First-principles data

formula & symmetry & case & method & result \\
\hline
L21 ScPt$_2$In & - & - & WC+SOC & average DOS within approximately ±0.2 eV of the Fermi level 0.468 states/eV per atom; avg. Fermi velocity v$_F$ 6.968 10⁵ m/s \\
LiAgTe & P-6m2 & - & vdW-DF3-opt2 & average DOS within approximately ±0.2 eV of the Fermi level 0.075 states/eV per atom \\
NiGe & P213 & on the lattice of NiSi & HSE06 & average DOS within approximately ±0.2 eV of the Fermi level 0.219 states/eV per atom \\
TiNi4Ga & F-43m & on the lattice of ZrNi4Ga & PBEsol & average DOS within approximately ±0.2 eV of the Fermi level 0.957 states/eV per atom; directionally averaged bare plasma frequency 2.881 eV; bulk resistivity × MFP, directional mean 14.27 10⁻¹⁶ Ω m² \\
Ti$_3$ZnCo$_2$ & P4/mmm & - & HSE06 & average DOS within approximately ±0.2 eV of the Fermi level 0.687 states/eV per atom; C$_{11}$ 93.87 GPa; C$_{12}$ 277.8 GPa; C$_{13}$ 146.7 GPa; C$_{33}$ 179.3 GPa; C$_{44}$ 66.19 GPa \\
rocksalt HfC & - & - & TM & average DOS within approximately ±0.2 eV of the Fermi level 0.138 states/eV per atom \\
BaScZn$_4$ & Pmmm & - & PBEsol & average DOS within approximately ±0.2 eV of the Fermi level 0.710 states/eV per atom; shear modulus (VRH average) 25.91 GPa; VRH Young's modulus 65.74 GPa; Poisson's ratio (Voigt–Reuss–Hill average) 0.269; polycrystalline longitudinal sound velocity 3.709 km s⁻¹; S-wave velocity of the polycrystalline material 2.087 km s⁻¹ \\
PtPdIn & C2/m & - & optPBE-vdW & average DOS within approximately ±0.2 eV of the Fermi level 0.335 states/eV per atom \\